First-principles data

trigonal PbMgMnBr₆ (P3̄1c, No. 163) by r2SCAN+U+rVV10 -> per-atom electron population of the occupied Pb(6s) states 2.0, VBM-referenced center of mass of the occupied Pb 6s partial DOS -6.68 eV, per-atom electron population of the occupied Pb(6p) states 1.3, per-atom electron population of the occupied Mn(3d) states 5.2, VBM-referenced center of mass of the occupied Mn 3d partial DOS -3.22 eV, per-atom electron population of the occupied Br(4p) states 5.6
tetragonal ScMnNiP₂ (I4̄m2, No. 119) by r²SCAN -> per-atom electron population of the occupied P(3p) states 3.8, P 3p-band center vs. EF (occupied states) -5.39 eV
trigonal Sc₂HfCo₃ (P3̄m1, No. 164) by r²SCAN -> per-atom electron population of the occupied Sc(3d) states 2.0, Sc 3d-band center vs. EF (occupied states) -1.88 eV, per-atom electron population of the occupied Hf(5d) states 3.2, Hf 5d-band center vs. EF (occupied states) -2.26 eV, per-atom electron population of the occupied Co(3d) states 7.9, Co 3d-band center vs. EF (occupied states) -1.88 eV
monoclinic C₂H₂KN₉ (P2₁/c, No. 14) by r2SCAN+rVV10 -> per-atom electron population of the occupied H(1s) states 0.5, VBM-referenced center of mass of the occupied H 1s partial DOS -7.87 eV